Formula; System; Method; Remark; Activation barrier relative to the adsorbed reactant [eV]
CH₃CH₂CH* → CH₃CH₂C* + H* on Rh(100); -; RPBE//rev-vdW-DF2; -; 0.12
reaction Ir(EtCp)(chd)* → Ir(cyclo[C(CHCH3)CHCHCHCH])(chd)* + H* on Ir(211) precovered with 7.7 NH per nm²; 1.82 nm² cell, chd: 1,3-cyclohexadiene; rev-vdW-DF2; "this method missed its lab check on clean surfaces' barriers; an adsorbate's ring lies on the surface, and has nearly left its metal"; 1.02